## Li₄AuCuSb₂ (R3m, #160), +2% equibiaxial strain in (0001)
PET-OMat-S (machine-learned potential) results
energy relative to the unstrained cell: 5.172 meV/atom
mean in-plane stress, positive in tension: 2.318 GPa